DFT results

Within DFT-PBE, the (100) surface of TiTaCo2Si2 (Pmn21, #31) (3.6 Å film) (remark: doubtful: it includes the strain energy of another functional's geometry) is found to have a surface energy of 2.30 J/m².

The (001) surface of CaBi2 (Cmcm, #63) (4.5 Å film) was studied in DFT-PBEsol, where its surface energy equals 0.57 J/m².

The (11-20) surface of SiC3 (R3m, #160) (4.2 Å film) was studied in PET-OMat-S (machine-learned potential), where its surface energy equals 1.86 J/m².

Within PET-MAD-S 1.6 (machine-learned potential), the (010) surface of ZrTiSi4 (P21/m) (5.4 Å film) is found to have a surface energy of 1.83 J/m².

The (001) surface of Ti4NbN5 (Immm, #71) (15.2 Å film) was studied in PET-OMat-S (machine-learned potential), where its surface energy equals 2.50 J/m².

The (11-20) surface of SrAlSi (P-6m2) (8.5 Å film) was studied in MACE-MPA-0 (machine-learned potential), where its surface energy equals 0.89 J/m².

Within DFT-r2SCAN, the (001) surface of CaAg (Cmcm, #63) (9.1 Å film) is found to have a surface energy of 0.73 J/m².

The (100) surface of theta-alumina (C2/m, #12) (5.7 Å film) was studied in DFT-PBEsol, where its surface energy equals 0.71 J/m². Experiment gives Al2O3 (phase not stated) a mean surface energy of 0.905 J/m² (polycrystal).

Within SevenNet-0 (machine-learned potential), the (110) surface of cubic boron nitride (9.0 Å film) is found to have a surface energy of 2.63 J/m².

Within PET-MAD-S 1.6 (machine-learned potential), the (100) surface of ordered Sc0.6In0.4N (C2/m, #12) (9.2 Å film) is found to have a surface energy of 2.66 J/m².

The (11-20) surface of Al4C2Si (R-3m, #166) (3.6 Å film) was studied in DFT-r2SCAN (remark: doubtful: it includes the strain energy of another functional's geometry), where its surface energy equals 1.22 J/m².

Within MACE-MPA-0 (machine-learned potential), the (001) surface of Mg2LaNi (Cmcm, #63) (12.4 Å film) is found to have a surface energy of 1.00 J/m².

The (001) surface of rock salt yttrium nitride (9.7 Å film) was studied in DFT (LDA) (remark: doubtful: it includes the strain energy of another functional's geometry), where its surface energy equals 1.27 J/m².

Within EAM (force field), the (100) surface of Co2PtAl (I4/mmm, #139) (5.5 Å film) is found to have a surface energy of 1.95 J/m².

Within PET-OMat-S (machine-learned potential), the (100) surface of BaYAs (I4/mmm, #139) (8.9 Å film) is found to have a surface energy of -0.05 J/m².

The (100) surface of TiNiGe2 (Pmn21, #31) (7.7 Å film) was studied in DFT-PBEsol, where its surface energy equals 1.30 J/m².